{"compound": "Fe6Ge2Si", "space_group": "P-62m, no. 189", "method": "DFT (r2SCAN)", "Fe-projected mean phonon frequency [cm⁻¹]": 198, "Ge-projected mean phonon frequency [cm⁻¹]": 189, "Si-projected mean phonon frequency [cm⁻¹]": 377}
{"compound": "Sr4TiRuO8", "space_group": "Cmmm, no. 65", "method": "DFT (r2SCAN)", "Sr-projected mean phonon frequency [cm⁻¹]": 135, "Ti-projected mean phonon frequency [cm⁻¹]": 307, "Ru-projected mean phonon frequency [cm⁻¹]": 267, "O-projected mean phonon frequency [cm⁻¹]": 374}
{"compound": "Y2AlSi2", "space_group": "Immm, no. 71", "method": "DFT (r2SCAN)", "Y-projected mean phonon frequency [cm⁻¹]": 152, "Al-projected mean phonon frequency [cm⁻¹]": 226, "Si-projected mean phonon frequency [cm⁻¹]": 270}
{"compound": "Ga4B6O15", "space_group": "R3", "method": "DFT (r2SCAN)", "Ga-projected mean phonon frequency [cm⁻¹]": 243, "B-projected mean phonon frequency [cm⁻¹]": 898, "O-projected mean phonon frequency [cm⁻¹]": 553}
{"compound": "NbP2", "space_group": "C2/m, no. 12", "method": "DFT (r2SCAN)", "average phonon frequency [cm⁻¹]": 278, "TD derived from the average phonon frequency [K]": 533, "largest gap in the vibrational density of states (VDOS) [cm⁻¹]": 25, "zero-point energy [meV atom⁻¹]": 51.7, "isochoric specific heat capacity (298 K) [kJ/(kg K)]": 0.413}
{"compound": "K2GeF6", "space_group": "P63mc, no. 186", "method": "DFT (r2SCAN)", "K-projected mean phonon frequency [cm⁻¹]": 119, "Ge-projected mean phonon frequency [cm⁻¹]": 311, "F-projected mean phonon frequency [cm⁻¹]": 312}
{"compound": "Sr4IrO6", "space_group": "R-3c, no. 167", "method": "DFT (r2SCAN)", "Sr-projected mean phonon frequency [cm⁻¹]": 143, "Ir-projected mean phonon frequency [cm⁻¹]": 184, "O-projected mean phonon frequency [cm⁻¹]": 370}
{"compound": "Cu2SiTe2Se", "space_group": "Cmc21, no. 36", "method": "DFT (r2SCAN)", "Cu-projected mean phonon frequency [cm⁻¹]": 125, "Si-projected mean phonon frequency [cm⁻¹]": 303, "Te-projected mean phonon frequency [cm⁻¹]": 119, "Se-projected mean phonon frequency [cm⁻¹]": 147}
{"compound": "BaHI", "space_group": "P4/nmm, no. 129", "method": "r2SCAN+rVV10", "Ba-projected mean phonon frequency [cm⁻¹]": 84, "H-projected mean phonon frequency [cm⁻¹]": 749, "I-projected mean phonon frequency [cm⁻¹]": 72}
{"compound": "Sc2RuSi2", "space_group": "C2/m, no. 12", "method": "DFT (r2SCAN)", "Sc-projected mean phonon frequency [cm⁻¹]": 197, "Ru-projected mean phonon frequency [cm⁻¹]": 181, "Si-projected mean phonon frequency [cm⁻¹]": 313}
{"compound": "TiAuIn", "space_group": "F-43m, no. 216", "method": "DFT (r2SCAN)", "Ti-projected mean phonon frequency [cm⁻¹]": 206, "Au-projected mean phonon frequency [cm⁻¹]": 112, "In-projected mean phonon frequency [cm⁻¹]": 136}
{"compound": "Ca3NiTiO6", "space_group": "R-3c, no. 167", "method": "r2SCAN+U", "Ca-projected mean phonon frequency [cm⁻¹]": 220, "Ni-projected mean phonon frequency [cm⁻¹]": 169, "Ti-projected mean phonon frequency [cm⁻¹]": 323, "O-projected mean phonon frequency [cm⁻¹]": 388}
{"compound": "Cs2TiOF4", "space_group": "Cmcm, no. 63", "method": "DFT (r2SCAN)", "Cs-projected mean phonon frequency [cm⁻¹]": 62, "Ti-projected mean phonon frequency [cm⁻¹]": 367, "O-projected mean phonon frequency [cm⁻¹]": 389, "F-projected mean phonon frequency [cm⁻¹]": 246}
{"compound": "GaPO4", "space_group": "C2221, no. 20", "method": "DFT (r2SCAN)", "Ga-projected mean phonon frequency [cm⁻¹]": 251, "P-projected mean phonon frequency [cm⁻¹]": 655, "O-projected mean phonon frequency [cm⁻¹]": 530}
{"compound": "Sr2SnSe3F2", "space_group": "Pnma, no. 62", "method": "DFT (r2SCAN)", "Sr-projected mean phonon frequency [cm⁻¹]": 115, "Sn-projected mean phonon frequency [cm⁻¹]": 146, "Se-projected mean phonon frequency [cm⁻¹]": 132, "F-projected mean phonon frequency [cm⁻¹]": 222}
{"compound": "CaCu3Co4O12", "space_group": "Im-3, no. 204", "method": "r2SCAN+U", "Ca-projected mean phonon frequency [cm⁻¹]": 202, "Cu-projected mean phonon frequency [cm⁻¹]": 280, "Co-projected mean phonon frequency [cm⁻¹]": 322, "O-projected mean phonon frequency [cm⁻¹]": 487}
{"compound": "Y2O2(SO4)", "space_group": "C2/c, no. 15", "method": "DFT (r2SCAN)", "Y-projected mean phonon frequency [cm⁻¹]": 183, "S-projected mean phonon frequency [cm⁻¹]": 698, "O-projected mean phonon frequency [cm⁻¹]": 489}
{"compound": "Ga7Te10", "space_group": "R32, no. 155", "method": "r2SCAN+rVV10", "Ga-projected mean phonon frequency [cm⁻¹]": 160, "Te-projected mean phonon frequency [cm⁻¹]": 104}
{"compound": "Ca3Pd", "space_group": "Pnma, no. 62", "method": "DFT (r2SCAN)", "Ca-projected mean phonon frequency [cm⁻¹]": 136, "Pd-projected mean phonon frequency [cm⁻¹]": 71}
{"compound": "BiCu6O8", "space_group": "Fm-3m, no. 225", "method": "DFT (r2SCAN)", "average phonon frequency [cm⁻¹]": 323, "TD derived from the average phonon frequency [K]": 620, "largest gap in the vibrational density of states (VDOS) [cm⁻¹]": 44, "zero-point energy [meV atom⁻¹]": 60.1, "isochoric specific heat capacity (298 K) [kJ/(kg K)]": 0.416}
{"compound": "KVH2Cl8", "space_group": "P-1, no. 2", "method": "r2SCAN+rVV10", "K-projected mean phonon frequency [cm⁻¹]": 83, "V-projected mean phonon frequency [cm⁻¹]": 234, "H-projected mean phonon frequency [cm⁻¹]": 1112, "Cl-projected mean phonon frequency [cm⁻¹]": 157}
{"compound": "CoN", "space_group": "F-43m, no. 216", "method": "DFT (r2SCAN)", "Co-projected mean phonon frequency [cm⁻¹]": 222, "N-projected mean phonon frequency [cm⁻¹]": 512}
{"compound": "AgCu2F6", "space_group": "C2/m, no. 12", "method": "DFT (r2SCAN)", "Ag-projected mean phonon frequency [cm⁻¹]": 114, "Cu-projected mean phonon frequency [cm⁻¹]": 225, "F-projected mean phonon frequency [cm⁻¹]": 263}
{"compound": "SmScSi", "space_group": "I4/mmm, no. 139", "method": "DFT (r2SCAN)", "Sm-projected mean phonon frequency [cm⁻¹]": 98, "Sc-projected mean phonon frequency [cm⁻¹]": 176, "Si-projected mean phonon frequency [cm⁻¹]": 233}